Relaxed structures from a DFT study of the ligand transfer F* + TiCl4 → Cl* + TiFCl3, which hands Cl to a top Hf atom (originally bonded to 6 F; already with 1 Cl in place of as many F) on HfF4(100)

They can include metastable forms and reference structures, such as a clean host or a free molecule. Learned potentials proposed many of the starting structures, and made any amorphous part.

A slab (Cl5F127Hf32Ti), relaxed in r2SCAN+rVV10 with the first 54 atoms held:
165
Lattice="12.5099 0 0 -3.1301 12.1119 0 0 0 30" pbc="T T F"
F 6.862 3.337 6
F -0.847 4.198 6.009
F -0.958 9.393 6
F 3.844 10.254 6.009
F 12.185 1.041 6.611
F 3.534 3.062 6.595
F 4.365 7.097 6.611
F 8.224 9.118 6.595
F 9.27 5.714 6.898
F 1.45 11.769 6.898
F 7.005 0.626 7.086
F -0.815 6.682 7.086
F 9.272 3.13 7.294
F 1.452 9.186 7.294
Hf 7.364 2.529 7.61
Hf 10.753 4.718 7.566
Hf -0.456 8.585 7.61
Hf 2.933 10.774 7.566
F 1.586 2.205 8.095
F 6.276 8.261 8.095
F 4.196 5.037 8.199
F 8.885 11.093 8.199
F 5.468 2.561 8.308
F 10.158 8.617 8.308
F 11.482 2.902 8.389
F 3.661 8.958 8.389
Hf -0.117 1.059 8.47
Hf 3.429 3.119 8.461
Hf 4.573 7.115 8.47
Hf 8.118 9.175 8.461
F 7.421 4.031 8.985
F -0.319 5.206 9.028
F -0.399 10.087 8.985
F 4.371 11.262 9.028
F 1.973 4.347 9.243
F 6.662 10.404 9.243
F 10.512 0.708 9.254
F 3.602 1.217 9.28
F 8.157 1.512 9.276
F 6.129 6.044 9.302
F 2.691 6.764 9.254
F 8.292 7.274 9.28
F 0.337 7.568 9.277
F -1.691 12.1 9.302
F 9.638 5.04 9.384
F 1.818 11.096 9.384
F 0.243 1.979 10.409
F 4.248 3.604 10.396
Hf 7.881 5.522 10.368
Hf 1.084 5.927 10.354
F 4.932 8.034 10.409
F 8.938 9.661 10.396
Hf 0.06 11.578 10.368
Hf 5.774 11.983 10.354
F 7.146 0.295 11.395
F 6.287 4.596 11.414
F 2.778 5.4 11.413
F -0.657 6.393 11.435
F 0.869 9.938 11.409
F -1.524 10.65 11.42
F 7.468 11.45 11.409
F 4.645 0.37 11.536
F 2.285 0.924 11.52
F 9.453 1.507 11.512
F 8.664 3.92 11.458
F 0.606 4.207 11.455
F 9.357 6.459 11.505
F 6.977 6.975 11.518
F 1.609 7.56 11.53
F 5.3 10.255 11.452
F -0.005 0.395 12.333
Hf 0.913 2.27 12.336
Hf 4.385 4.425 12.309
F 4.697 6.439 12.341
Hf 5.605 8.326 12.336
Hf 9.073 10.484 12.308
F 2.779 3.085 12.367
F 7.479 9.13 12.358
F 5.162 2.568 12.722
F 11.425 2.58 12.703
F 3.603 8.611 12.734
F 9.862 8.633 12.765
F 7.552 2.08 13.013
Hf 5.978 0.718 13.111
Hf 9.431 2.871 13.115
F 10.322 4.761 13.062
Hf 10.643 6.769 13.133
Hf 1.603 8.939 13.106
F 2.567 10.802 13.065
F -0.269 8.139 13.191
F 0.277 10.396 13.809
F 0.9 3.607 13.941
F 5.699 4.748 13.927
F -0.218 5.764 13.93
F 5.591 9.675 13.925
F -2.167 10.852 13.931
F 7.841 10.967 13.944
F 4.5 11.865 13.934
F 9.717 1.013 14.042
F 1.609 1.195 14.041
F 8.077 4.144 14.05
F 3.181 4.915 13.973
F 8.686 6.554 13.979
F 1.928 7.036 14.02
F 6.294 7.269 14.032
F 4.104 0.572 14.087
F 6.196 1.512 15.018
F 10.216 3.231 15.018
Hf 1.429 5.282 15.065
Hf 7.145 5.67 15.093
F -1.781 7.407 15.099
F 2.239 9.262 15.059
Hf 6.13 11.325 15.08
Hf -0.65 11.72 15.078
F -0.952 9.71 15.817
F 2.346 3.683 16.026
F 5.344 6.049 16.136
F 0.475 6.892 16.118
F 6.975 9.713 16.059
F 4.475 10.46 16.093
F 8.367 0.709 16.249
F 6.725 3.945 16.244
F -0.124 4.438 16.188
F 8.901 5.206 16.196
F 10.734 0.007 16.312
F 1.003 11.195 16.264
F 2.829 1.178 16.367
F 7.499 7.22 16.404
F -2.288 11.824 16.354
F 2.724 6.058 16.501
Hf 6.903 1.999 16.978
F 4.886 2.396 17.045
Hf 10.477 4.09 16.954
Hf -0.955 8.075 17.004
Hf 2.639 10.145 16.979
F 11.468 2.25 17.054
F 3.714 8.311 17.086
F 8.789 2.903 17.236
F 9.56 8.393 17.167
F 6.156 0.058 17.273
F 10.886 6.112 17.293
F 0.986 8.912 17.388
Hf 2.949 2.717 17.824
Hf 4.195 6.488 17.841
Hf 12.024 0.435 17.869
Hf 7.509 8.711 17.869
F 1.131 1.647 18.123
F 4.247 4.503 18.11
F 8.523 10.527 18.055
F -1.228 9.829 18.3
F 5.999 7.18 18.39
F 6.036 9.743 18.493
F 1.816 4.059 18.591
F 6.841 2.145 18.844
F 10.588 4.03 18.826
F 2.863 10.094 18.838
F 10.663 0.79 19.111
F 3.561 1.767 19.338
Cl -0.668 7.485 19.521
F 8.34 8.182 19.492
Cl 3.104 6.909 19.833
Cl -2.355 11.739 20.127
Ti -1.195 9.711 20.226
Cl 0.705 10.397 20.921
Cl -2.241 8.977 21.977

A slab (Cl5F127Hf32Ti), relaxed in r2SCAN+rVV10 with the first 54 atoms held:
165
Lattice="12.5099 0 0 -3.1301 12.1119 0 0 0 30" pbc="T T F"
F 6.862 3.337 6
F -0.847 4.198 6.009
F -0.958 9.393 6
F 3.844 10.254 6.009
F 12.185 1.041 6.611
F 3.534 3.062 6.595
F 4.365 7.097 6.611
F 8.224 9.118 6.595
F 9.27 5.714 6.898
F 1.45 11.769 6.898
F 7.005 0.626 7.086
F -0.815 6.682 7.086
F 9.272 3.13 7.294
F 1.452 9.186 7.294
Hf 7.364 2.529 7.61
Hf 10.753 4.718 7.566
Hf -0.456 8.585 7.61
Hf 2.933 10.774 7.566
F 1.586 2.205 8.095
F 6.276 8.261 8.095
F 4.196 5.037 8.199
F 8.885 11.093 8.199
F 5.468 2.561 8.308
F 10.158 8.617 8.308
F 11.482 2.902 8.389
F 3.661 8.958 8.389
Hf -0.117 1.059 8.47
Hf 3.429 3.119 8.461
Hf 4.573 7.115 8.47
Hf 8.118 9.175 8.461
F 7.421 4.031 8.985
F -0.319 5.206 9.028
F -0.399 10.087 8.985
F 4.371 11.262 9.028
F 1.973 4.347 9.243
F 6.662 10.404 9.243
F 10.512 0.708 9.254
F 3.602 1.217 9.28
F 8.157 1.512 9.276
F 6.129 6.044 9.302
F 2.691 6.764 9.254
F 8.292 7.274 9.28
F 0.337 7.568 9.277
F -1.691 12.1 9.302
F 9.638 5.04 9.384
F 1.818 11.096 9.384
F 0.243 1.979 10.409
F 4.248 3.604 10.396
Hf 7.881 5.522 10.368
Hf 1.084 5.927 10.354
F 4.932 8.034 10.409
F 8.938 9.661 10.396
Hf 0.06 11.578 10.368
Hf 5.774 11.983 10.354
F 7.161 0.312 11.422
F 0.612 4.201 11.448
F 6.288 4.602 11.41
F 2.78 5.4 11.414
F -0.665 6.357 11.411
F -1.538 10.657 11.412
F 7.467 11.457 11.418
F 4.664 0.402 11.495
F 2.288 0.923 11.518
F 9.436 1.512 11.52
F 8.666 3.91 11.461
F 9.353 6.439 11.512
F 6.98 6.984 11.516
F 1.622 7.564 11.521
F 0.832 9.97 11.463
F 5.301 10.26 11.455
F 0.003 0.389 12.349
Hf 0.918 2.273 12.335
Hf 4.386 4.431 12.311
F 4.692 6.45 12.342
Hf 5.605 8.326 12.333
Hf 9.075 10.483 12.311
F 2.788 3.084 12.367
F 7.471 9.143 12.372
F 5.172 2.575 12.732
F 11.424 2.566 12.717
F 3.606 8.631 12.708
F 9.855 8.625 12.734
F 2.502 10.813 13.048
Hf 5.949 0.715 13.113
F 7.558 2.057 13.125
Hf 9.432 2.871 13.125
F 10.35 4.75 13.081
Hf 10.66 6.767 13.115
F -0.268 8.124 13.075
Hf 1.611 8.924 13.126
F 0.898 3.624 13.924
F 5.701 4.771 13.915
F 5.582 9.671 13.941
F -2.122 10.812 13.921
F 4.008 0.505 13.98
F 9.733 0.965 14.014
F 1.615 1.221 14.028
F 8.094 4.205 13.988
F 3.179 4.919 13.97
F -0.206 5.794 13.951
F 8.729 6.591 14.004
F 1.916 7.055 14.047
F 6.304 7.275 14.03
F 0.259 10.217 14.039
F 7.865 10.967 13.983
F 4.445 11.816 13.953
F 6.049 1.436 15.039
F -1.714 7.52 15.044
F 2.385 9.291 15.027
F 10.169 3.179 15.051
Hf 1.446 5.262 15.094
Hf 7.167 5.686 15.088
Hf 6.101 11.334 15.059
Hf -0.671 11.737 15.093
F 2.308 3.644 16.031
F 7.039 9.701 16.013
F 8.305 0.785 16.124
F 6.754 3.894 16.14
F -0.18 4.41 16.143
F -2.46 12.105 16.122
F 8.919 5.208 16.188
F 5.392 5.993 16.163
F 0.518 6.815 16.189
F -1.12 9.976 16.21
F 4.574 10.446 16.215
F 1.069 11.255 16.202
F 2.831 1.16 16.415
F 7.523 7.218 16.401
F 2.806 6.042 16.455
F 7.429 12.08 16.486
Hf 6.87 2.006 16.982
Hf 10.459 4.108 16.985
Hf -0.92 8.057 16.979
Hf 2.643 10.155 16.976
F 4.876 2.442 17.129
F 3.525 8.27 17.104
F 9.554 8.406 17.104
F 11.489 2.262 17.165
F 6.194 0.057 17.294
F 8.783 2.902 17.259
F 10.9 6.117 17.344
F 0.942 8.976 17.263
Hf 12.027 0.433 17.837
Hf 4.277 6.505 17.847
Hf 7.635 8.844 17.775
Hf 2.87 2.673 17.877
F 5.77 7.922 18.017
F 3.87 4.506 18.092
F 8.996 10.536 18.079
F 1.287 1.17 18.368
F 1.401 3.736 18.481
F 6.615 10.217 18.62
F -1 8.242 18.847
F 2.738 10.106 18.844
F 6.904 2.077 18.852
F 10.511 4.047 18.857
Cl 6.422 5.33 19.034
F 8.089 7.687 19.314
F 11.185 0.654 19.491
F 3.587 1.998 19.478
Cl 3.256 6.918 19.882
Ti 7.304 6.477 20.923
Cl 9.376 6.147 21.449
Cl 6.493 8.364 21.64
Cl 6.312 5.113 22.294

A slab (Cl5F127Hf32Ti), relaxed in r2SCAN+rVV10 with the first 54 atoms held:
165
Lattice="12.5099 0 0 -3.1301 12.1119 0 0 0 30" pbc="T T F"
F 6.862 3.337 6
F -0.847 4.198 6.009
F -0.958 9.393 6
F 3.844 10.254 6.009
F 12.185 1.041 6.611
F 3.534 3.062 6.595
F 4.365 7.097 6.611
F 8.224 9.118 6.595
F 9.27 5.714 6.898
F 1.45 11.769 6.898
F 7.005 0.626 7.086
F -0.815 6.682 7.086
F 9.272 3.13 7.294
F 1.452 9.186 7.294
Hf 7.364 2.529 7.61
Hf 10.753 4.718 7.566
Hf -0.456 8.585 7.61
Hf 2.933 10.774 7.566
F 1.586 2.205 8.095
F 6.276 8.261 8.095
F 4.196 5.037 8.199
F 8.885 11.093 8.199
F 5.468 2.561 8.308
F 10.158 8.617 8.308
F 11.482 2.902 8.389
F 3.661 8.958 8.389
Hf -0.117 1.059 8.47
Hf 3.429 3.119 8.461
Hf 4.573 7.115 8.47
Hf 8.118 9.175 8.461
F 7.421 4.031 8.985
F -0.319 5.206 9.028
F -0.399 10.087 8.985
F 4.371 11.262 9.028
F 1.973 4.347 9.243
F 6.662 10.404 9.243
F 10.512 0.708 9.254
F 3.602 1.217 9.28
F 8.157 1.512 9.276
F 6.129 6.044 9.302
F 2.691 6.764 9.254
F 8.292 7.274 9.28
F 0.337 7.568 9.277
F -1.691 12.1 9.302
F 9.638 5.04 9.384
F 1.818 11.096 9.384
F 0.243 1.979 10.409
F 4.248 3.604 10.396
Hf 7.881 5.522 10.368
Hf 1.084 5.927 10.354
F 4.932 8.034 10.409
F 8.938 9.661 10.396
Hf 0.06 11.578 10.368
Hf 5.774 11.983 10.354
F 7.161 0.311 11.422
F 0.612 4.201 11.449
F 6.288 4.602 11.411
F 2.78 5.4 11.414
F -0.665 6.357 11.411
F -1.538 10.658 11.412
F 7.467 11.457 11.418
F 4.664 0.402 11.495
F 2.289 0.924 11.518
F 9.436 1.512 11.519
F 8.666 3.91 11.461
F 9.353 6.439 11.512
F 6.98 6.983 11.516
F 1.622 7.564 11.52
F 0.832 9.97 11.463
F 5.301 10.26 11.455
F 0.003 0.389 12.349
Hf 0.918 2.273 12.335
Hf 4.386 4.431 12.311
F 4.692 6.45 12.343
Hf 5.605 8.326 12.333
Hf 9.075 10.483 12.311
F 2.788 3.084 12.367
F 7.471 9.143 12.371
F 5.172 2.575 12.733
F 11.424 2.566 12.716
F 3.606 8.632 12.708
F 9.855 8.625 12.734
F 2.501 10.813 13.048
Hf 5.949 0.715 13.113
F 7.558 2.057 13.124
Hf 9.432 2.871 13.124
F 10.35 4.75 13.082
Hf 10.66 6.767 13.116
F -0.268 8.124 13.076
Hf 1.611 8.924 13.125
F 0.898 3.624 13.924
F 5.702 4.771 13.915
F 5.582 9.671 13.941
F -2.122 10.812 13.921
F 4.008 0.505 13.981
F 9.732 0.965 14.014
F 1.615 1.22 14.029
F 8.095 4.204 13.989
F 3.18 4.918 13.971
F -0.206 5.794 13.951
F 8.729 6.591 14.004
F 1.916 7.055 14.046
F 6.305 7.276 14.03
F 0.259 10.217 14.039
F 7.865 10.966 13.983
F 4.445 11.816 13.953
F 6.05 1.436 15.039
F -1.714 7.521 15.045
F 2.385 9.292 15.026
F 10.171 3.178 15.05
Hf 1.446 5.262 15.094
Hf 7.167 5.686 15.088
Hf 6.101 11.334 15.059
Hf -0.671 11.737 15.093
F 2.307 3.644 16.033
F 7.04 9.702 16.014
F 8.305 0.784 16.124
F 6.754 3.896 16.142
F -0.178 4.409 16.143
F -2.461 12.104 16.122
F 8.92 5.208 16.186
F 5.392 5.995 16.162
F 0.518 6.815 16.188
F -1.12 9.976 16.21
F 4.574 10.446 16.215
F 1.07 11.255 16.202
F 2.83 1.159 16.416
F 7.523 7.217 16.404
F 2.806 6.042 16.454
F 7.431 12.081 16.483
Hf 6.87 2.006 16.982
Hf 10.459 4.107 16.982
Hf -0.92 8.056 16.979
Hf 2.643 10.155 16.975
F 4.876 2.441 17.126
F 3.525 8.27 17.103
F 9.554 8.405 17.109
F 11.492 2.263 17.165
F 6.195 0.058 17.297
F 8.785 2.901 17.255
F 10.9 6.117 17.342
F 0.943 8.976 17.261
Hf 12.027 0.433 17.837
Hf 4.277 6.504 17.847
Hf 7.634 8.844 17.777
Hf 2.871 2.672 17.877
F 5.769 7.923 18.017
F 3.871 4.505 18.089
F 8.995 10.537 18.082
F 1.286 1.168 18.372
F 1.403 3.734 18.485
F 6.613 10.22 18.617
F -0.997 8.238 18.847
F 2.736 10.107 18.844
F 6.905 2.088 18.852
F 10.505 4.049 18.855
Cl 6.417 5.334 19.037
F 8.083 7.69 19.321
F 11.173 0.655 19.485
F 3.595 1.997 19.475
Cl 3.246 6.918 19.878
Ti 7.277 6.494 20.93
Cl 9.341 6.168 21.49
Cl 6.459 8.385 21.627
Cl 6.272 5.135 22.295

A slab (Cl2F126Hf32), relaxed in r2SCAN+rVV10 with the first 54 atoms held:
160
Lattice="12.5099 0 0 -3.1301 12.1119 0 0 0 30" pbc="T T F"
F 6.862 3.337 6
F -0.847 4.198 6.009
F -0.958 9.393 6
F 3.844 10.254 6.009
F 12.185 1.041 6.611
F 3.534 3.062 6.595
F 4.365 7.097 6.611
F 8.224 9.118 6.595
F 9.27 5.714 6.898
F 1.45 11.769 6.898
F 7.005 0.626 7.086
F -0.815 6.682 7.086
F 9.272 3.13 7.294
F 1.452 9.186 7.294
Hf 7.364 2.529 7.61
Hf 10.753 4.718 7.566
Hf -0.456 8.585 7.61
Hf 2.933 10.774 7.566
F 1.586 2.205 8.095
F 6.276 8.261 8.095
F 4.196 5.037 8.199
F 8.885 11.093 8.199
F 5.468 2.561 8.308
F 10.158 8.617 8.308
F 11.482 2.902 8.389
F 3.661 8.958 8.389
Hf -0.117 1.059 8.47
Hf 3.429 3.119 8.461
Hf 4.573 7.115 8.47
Hf 8.118 9.175 8.461
F 7.421 4.031 8.985
F -0.319 5.206 9.028
F -0.399 10.087 8.985
F 4.371 11.262 9.028
F 1.973 4.347 9.243
F 6.662 10.404 9.243
F 10.512 0.708 9.254
F 3.602 1.217 9.28
F 8.157 1.512 9.276
F 6.129 6.044 9.302
F 2.691 6.764 9.254
F 8.292 7.274 9.28
F 0.337 7.568 9.277
F -1.691 12.1 9.302
F 9.638 5.04 9.384
F 1.818 11.096 9.384
F 0.243 1.979 10.409
F 4.248 3.604 10.396
Hf 7.881 5.522 10.368
Hf 1.084 5.927 10.354
F 4.932 8.034 10.409
F 8.938 9.661 10.396
Hf 0.06 11.578 10.368
Hf 5.774 11.983 10.354
F 7.154 0.314 11.41
F 6.285 4.602 11.421
F 2.784 5.403 11.41
F -0.677 6.354 11.396
F -1.536 10.651 11.406
F 7.472 11.459 11.412
F 4.668 0.398 11.497
F 2.286 0.915 11.519
F 9.424 1.511 11.527
F 8.658 3.917 11.468
F 0.614 4.205 11.458
F 9.34 6.449 11.514
F 6.975 6.979 11.521
F 1.625 7.571 11.506
F 0.843 9.983 11.477
F 5.302 10.262 11.457
F 0.001 0.391 12.35
Hf 0.911 2.266 12.332
F 2.778 3.078 12.35
Hf 4.384 4.426 12.313
Hf 5.607 8.328 12.336
Hf 9.079 10.484 12.307
F 4.691 6.449 12.357
F 7.473 9.143 12.362
F 11.413 2.582 12.701
F 3.61 8.637 12.7
F 9.846 8.629 12.74
F 5.163 2.574 12.75
F -0.27 8.126 13.042
Hf 5.963 0.707 13.11
F 7.549 2.075 13.119
Hf 9.422 2.88 13.138
F 10.322 4.762 13.085
Hf 10.651 6.774 13.106
Hf 1.618 8.915 13.128
F 2.51 10.809 13.085
F 0.881 3.587 13.939
F -0.208 5.776 13.899
F 5.609 9.663 13.948
F -2.096 10.809 13.914
F 4.493 11.828 13.911
F 4.006 0.498 13.966
F 9.752 0.993 14.021
F 1.616 1.214 14.027
F 8.072 4.214 14.03
F 5.677 4.78 13.95
F 3.156 4.888 13.954
F 8.722 6.598 14.047
F 1.9 7.037 14.006
F 6.297 7.277 14.047
F 7.885 10.977 13.966
F 0.282 10.187 14.071
F 6.059 1.41 15.039
F -1.675 7.518 15.016
F 2.432 9.238 15.039
F 10.16 3.217 15.059
Hf 1.413 5.247 15.056
Hf 7.129 5.704 15.124
Hf 6.138 11.334 15.066
Hf -0.654 11.736 15.085
F 8.304 0.796 16.114
F 2.295 3.675 16.074
F -0.204 4.44 16.13
F 7.092 9.786 16.069
F -2.449 12.09 16.13
F 6.725 3.916 16.187
F 8.865 5.245 16.248
F 5.37 6.037 16.241
F 0.514 6.802 16.16
F -1.05 10.018 16.239
F 4.569 10.494 16.163
F 1.137 11.276 16.177
F 2.813 6.087 16.314
F 10.576 0.08 16.442
F 2.825 1.151 16.411
F 7.456 7.264 16.477
Hf 6.873 2.01 16.976
Hf 10.441 4.144 16.991
Hf -0.896 8.076 16.962
F 9.6 8.497 16.973
Hf 2.685 10.166 16.963
F 4.862 2.411 17.073
F 3.807 8.341 17.149
F 11.528 2.33 17.154
F 1.019 8.945 17.205
F 8.79 2.905 17.256
F 10.881 6.156 17.337
F 6.227 0.064 17.354
Hf 12.023 0.491 17.81
Hf 2.9 2.644 17.883
Hf 4.064 6.467 17.868
Hf 7.723 8.782 17.882
F 3.993 4.471 18.132
F 8.826 10.608 18.096
F 1.292 1.2 18.373
F 1.5 3.761 18.54
F 6.292 9.865 18.521
F 6.851 2.201 18.837
F -0.945 8.288 18.818
F 2.74 10.075 18.83
F 10.525 4.07 18.857
Cl 6.101 6.897 19.086
F 11.091 0.726 19.416
F 8.624 8.263 19.449
F 3.649 1.941 19.454
Cl 2.474 6.8 19.504

A slab (Cl5F127Hf32Ti), relaxed in r2SCAN+rVV10 with the first 54 atoms held:
165
Lattice="12.5099 0 0 -3.1301 12.1119 0 0 0 30" pbc="T T F"
F 6.862 3.337 6
F -0.847 4.198 6.009
F -0.958 9.393 6
F 3.844 10.254 6.009
F 12.185 1.041 6.611
F 3.534 3.062 6.595
F 4.365 7.097 6.611
F 8.224 9.118 6.595
F 9.27 5.714 6.898
F 1.45 11.769 6.898
F 7.005 0.626 7.086
F -0.815 6.682 7.086
F 9.272 3.13 7.294
F 1.452 9.186 7.294
Hf 7.364 2.529 7.61
Hf 10.753 4.718 7.566
Hf -0.456 8.585 7.61
Hf 2.933 10.774 7.566
F 1.586 2.205 8.095
F 6.276 8.261 8.095
F 4.196 5.037 8.199
F 8.885 11.093 8.199
F 5.468 2.561 8.308
F 10.158 8.617 8.308
F 11.482 2.902 8.389
F 3.661 8.958 8.389
Hf -0.117 1.059 8.47
Hf 3.429 3.119 8.461
Hf 4.573 7.115 8.47
Hf 8.118 9.175 8.461
F 7.421 4.031 8.985
F -0.319 5.206 9.028
F -0.399 10.087 8.985
F 4.371 11.262 9.028
F 1.973 4.347 9.243
F 6.662 10.404 9.243
F 10.512 0.708 9.254
F 3.602 1.217 9.28
F 8.157 1.512 9.276
F 6.129 6.044 9.302
F 2.691 6.764 9.254
F 8.292 7.274 9.28
F 0.337 7.568 9.277
F -1.691 12.1 9.302
F 9.638 5.04 9.384
F 1.818 11.096 9.384
F 0.243 1.979 10.409
F 4.248 3.604 10.396
Hf 7.881 5.522 10.368
Hf 1.084 5.927 10.354
F 4.932 8.034 10.409
F 8.938 9.661 10.396
Hf 0.06 11.578 10.368
Hf 5.774 11.983 10.354
F 7.155 0.296 11.41
F 0.592 4.204 11.439
F 6.287 4.604 11.399
F 2.764 5.392 11.418
F -0.654 6.386 11.421
F 0.853 9.956 11.442
F -1.534 10.652 11.416
F 7.465 11.451 11.42
F 4.658 0.37 11.521
F 2.288 0.923 11.524
F 9.45 1.499 11.529
F 8.656 3.912 11.466
F 9.37 6.465 11.476
F 6.983 6.99 11.505
F 1.615 7.568 11.529
F 5.301 10.259 11.476
F 0 0.394 12.331
Hf 0.915 2.282 12.328
Hf 4.386 4.425 12.306
F 4.684 6.442 12.317
Hf 5.603 8.326 12.342
Hf 9.07 10.489 12.318
F 2.784 3.083 12.367
F 7.473 9.143 12.381
F 11.431 2.549 12.723
F 5.178 2.56 12.701
F 3.607 8.628 12.764
F 9.86 8.633 12.758
F 10.359 4.741 13.011
Hf 5.976 0.714 13.116
F 7.567 2.056 13.07
Hf 9.447 2.861 13.13
Hf 10.644 6.758 13.093
Hf 1.595 8.939 13.125
F 2.531 10.81 13.091
F -0.275 8.131 13.155
F 0.88 3.658 13.906
F 5.719 4.725 13.884
F 8.725 6.533 13.936
F 0.239 10.336 13.914
F -2.157 10.867 13.919
F 4.052 0.577 14.026
F 1.595 1.251 14.039
F 8.116 4.151 14.027
F 3.187 4.914 13.968
F -0.252 5.796 13.983
F 1.919 7.032 14.017
F 6.298 7.234 13.979
F 5.62 9.641 14.005
F 7.838 10.966 14.005
F 4.496 11.822 13.959
F 9.717 1.001 14.097
F 6.142 1.457 15.029
F 10.232 3.25 15.03
Hf 1.439 5.285 15.08
Hf 7.162 5.655 15.066
F -1.781 7.476 15.067
F 2.204 9.264 15.072
Hf 6.113 11.317 15.129
Hf -0.663 11.786 15.075
F 2.284 3.627 15.972
F -1.134 9.898 16.027
F 5.381 5.961 16.074
F 0.504 6.91 16.148
F 6.774 3.905 16.173
F -0.155 4.471 16.214
F 8.948 5.244 16.2
F 7.538 7.268 16.208
F 7.027 9.799 16.23
F 4.442 10.414 16.193
F 1.001 11.241 16.219
F -2.389 12.017 16.214
F 8.32 0.7 16.251
F 2.842 1.186 16.415
F 10.65 0.019 16.484
F 2.808 5.976 16.455
Hf -1.008 8.075 16.904
Hf 6.882 2.004 16.991
F 4.888 2.436 17.044
Hf 10.463 4.109 16.995
Hf 2.548 10.162 17.022
F 11.395 2.259 17.144
F 9.468 8.421 17.063
F 8.789 2.902 17.23
F 3.168 8.224 17.192
F 6.137 0.078 17.309
F 5.501 8.202 17.331
F -1.587 6.181 17.443
F 0.758 9.031 17.407
Hf 2.958 2.843 17.822
Hf 4.316 6.595 17.776
Hf 12.105 0.46 17.871
Hf 7.487 8.611 17.862
F 4.234 4.562 18.05
F 1.116 1.776 18.102
F 8.721 10.51 18.178
F 1.786 4.187 18.523
F -1.301 8.589 18.829
F 6.856 2.168 18.854
F 10.504 4.077 18.868
Cl 6.723 6.33 18.873
F 2.646 10.178 18.892
F 6.491 9.675 19.068
F 11.132 0.774 19.441
F 3.524 1.927 19.372
Cl -1.449 11.486 19.423
F 8.788 8.316 19.531
Cl 3.445 6.929 19.897
Ti 10.022 9.598 20.205
Cl 8.535 10.571 21.431
Cl -1.229 8.77 21.744

A slab (Cl5F127Hf32Ti), relaxed in r2SCAN+rVV10 with the first 54 atoms held:
165
Lattice="12.5099 0 0 -3.1301 12.1119 0 0 0 30" pbc="T T F"
F 6.862 3.337 6
F -0.847 4.198 6.009
F -0.958 9.393 6
F 3.844 10.254 6.009
F 12.185 1.041 6.611
F 3.534 3.062 6.595
F 4.365 7.097 6.611
F 8.224 9.118 6.595
F 9.27 5.714 6.898
F 1.45 11.769 6.898
F 7.005 0.626 7.086
F -0.815 6.682 7.086
F 9.272 3.13 7.294
F 1.452 9.186 7.294
Hf 7.364 2.529 7.61
Hf 10.753 4.718 7.566
Hf -0.456 8.585 7.61
Hf 2.933 10.774 7.566
F 1.586 2.205 8.095
F 6.276 8.261 8.095
F 4.196 5.037 8.199
F 8.885 11.093 8.199
F 5.468 2.561 8.308
F 10.158 8.617 8.308
F 11.482 2.902 8.389
F 3.661 8.958 8.389
Hf -0.117 1.059 8.47
Hf 3.429 3.119 8.461
Hf 4.573 7.115 8.47
Hf 8.118 9.175 8.461
F 7.421 4.031 8.985
F -0.319 5.206 9.028
F -0.399 10.087 8.985
F 4.371 11.262 9.028
F 1.973 4.347 9.243
F 6.662 10.404 9.243
F 10.512 0.708 9.254
F 3.602 1.217 9.28
F 8.157 1.512 9.276
F 6.129 6.044 9.302
F 2.691 6.764 9.254
F 8.292 7.274 9.28
F 0.337 7.568 9.277
F -1.691 12.1 9.302
F 9.638 5.04 9.384
F 1.818 11.096 9.384
F 0.243 1.979 10.409
F 4.248 3.604 10.396
Hf 7.881 5.522 10.368
Hf 1.084 5.927 10.354
F 4.932 8.034 10.409
F 8.938 9.661 10.396
Hf 0.06 11.578 10.368
Hf 5.774 11.983 10.354
F 7.161 0.311 11.421
F 0.611 4.201 11.448
F 6.288 4.601 11.41
F 2.779 5.4 11.415
F -0.665 6.358 11.411
F -1.538 10.657 11.411
F 7.467 11.457 11.418
F 4.664 0.402 11.494
F 2.288 0.923 11.518
F 9.436 1.512 11.519
F 8.666 3.91 11.461
F 9.353 6.439 11.512
F 6.98 6.983 11.516
F 1.621 7.565 11.52
F 0.831 9.969 11.463
F 5.301 10.26 11.456
F 0.003 0.389 12.349
Hf 0.918 2.273 12.336
Hf 4.386 4.43 12.312
F 4.692 6.45 12.343
Hf 5.605 8.326 12.333
Hf 9.076 10.483 12.311
F 2.788 3.084 12.367
F 7.472 9.143 12.371
F 5.172 2.575 12.732
F 11.424 2.565 12.717
F 3.606 8.632 12.707
F 9.856 8.625 12.733
F 2.501 10.813 13.047
Hf 5.949 0.714 13.112
F 7.558 2.058 13.122
Hf 9.432 2.871 13.124
F 10.35 4.75 13.08
Hf 10.66 6.767 13.116
F -0.267 8.123 13.078
Hf 1.611 8.924 13.125
F 0.899 3.624 13.924
F 5.703 4.771 13.914
F 5.583 9.67 13.942
F -2.122 10.812 13.921
F 4.007 0.505 13.98
F 9.732 0.966 14.013
F 1.614 1.22 14.029
F 8.096 4.205 13.989
F 3.181 4.916 13.972
F -0.206 5.793 13.95
F 8.729 6.591 14.002
F 1.917 7.054 14.046
F 6.305 7.276 14.029
F 0.259 10.218 14.039
F 7.864 10.966 13.983
F 4.446 11.816 13.951
F 6.05 1.436 15.036
F -1.717 7.519 15.046
F 2.387 9.292 15.024
F 10.17 3.18 15.051
Hf 1.446 5.262 15.094
Hf 7.168 5.687 15.087
Hf 6.102 11.335 15.059
Hf -0.671 11.736 15.093
F 2.304 3.644 16.036
F 7.039 9.707 16.02
F 8.304 0.786 16.121
F 6.757 3.896 16.139
F -0.179 4.412 16.143
F -2.461 12.103 16.122
F 8.921 5.21 16.187
F 5.393 5.996 16.16
F 0.517 6.814 16.188
F -1.121 9.975 16.211
F 4.575 10.448 16.215
F 1.069 11.255 16.2
F 2.828 1.158 16.418
F 7.525 7.221 16.399
F 2.806 6.043 16.454
F 7.43 12.085 16.482
Hf 6.869 2.007 16.979
Hf 10.46 4.108 16.983
Hf -0.918 8.055 16.981
Hf 2.643 10.155 16.974
F 4.875 2.443 17.115
F 3.527 8.271 17.101
F 9.557 8.406 17.117
F 11.496 2.266 17.162
F 6.194 0.058 17.293
F 8.784 2.902 17.256
F 10.9 6.116 17.348
F 0.945 8.975 17.255
Hf 12.025 0.436 17.835
Hf 4.277 6.505 17.846
Hf 7.633 8.843 17.78
Hf 2.874 2.671 17.878
F 5.771 7.918 18.016
F 3.875 4.504 18.087
F 8.99 10.54 18.082
F 1.285 1.167 18.377
F 1.41 3.732 18.495
F 6.612 10.209 18.634
F 6.902 2.083 18.849
F -0.981 8.236 18.85
F 2.734 10.107 18.843
F 10.509 4.044 18.856
Cl 6.425 5.327 19.029
F 8.089 7.686 19.317
F 11.147 0.656 19.471
F 3.617 1.995 19.467
Cl 3.247 6.915 19.877
Ti 7.354 6.432 20.918
Cl 9.447 6.139 21.387
Cl 6.51 8.283 21.685
Cl 6.434 5.01 22.277
